We ran r²SCAN on Y<sub>6</sub>Rh<sub>4</sub>Zn<sub>5</sub>Au [Amm2, No. 38] and found that its ρ is 7.466 g/cm^3, its nearest-neighbor distance averaged over all atoms is 2.745 angstrom, its cell length a is 7.741 angstrom, its cell length b is 12.07 angstrom, its lattice parameter c is 6.993 angstrom and its mean separation ⟨d⟩ between gold and its 10 closest neighbors is 3.019 angstrom.